First-principles data

Calculations on an intermediate of the gas-phase ligand exchange ScCp2Cl + Al(CH3)3 → Sc(CH3)Cp2 + Al(CH3)2Cl (S = 0, new bonds formed and old bonds not yet broken) with PBE0-D3(BJ)//ωB97X-D3(BJ) (remark: not checked against measurements) yield a H − H(separated reactants) at 298 K of -113.3 kJ mol⁻¹.
Calculations on an O atom (bonded to 3 Ga; 2.81 Å from the defect) at interstitial H (charge -1; as H on metal; nearest metals Ga at 1.6 Å, Ga at 2.3 Å, Ga at 2.8 Å, Ga at 2.9 Å and Zn at 3.0 Å) in amorphous gallium-zinc oxide (5:1 Ga:Zn) with HSE06 on r2SCAN geometries (remark: such values missed their lab check; a learned potential made the glass; usually not the lowest form at this charge) yield a C_Q(¹⁷O) of 5.83 MHz.